Computed values

| Crystal | Space group | System | Functional | Result |
|---|---|---|---|---|
| AgNa2Cl3 | C2/m, no. 12 | Ag-site Zn (Zn_Ag), 1-in-5 replacement | r²SCAN | net spin magnetisation per cell 0.999 Bohr magnetons; highest spin moment of any atom 0.405 Bohr magnetons |
| CaSr2 | I4/mmm, no. 139 | (110) face, 11.6 Å thick layer | HSE06 | near-Fermi-level density of states (DOS, window half-width ≈ 0.2 eV) 1.076 states/eV per atom |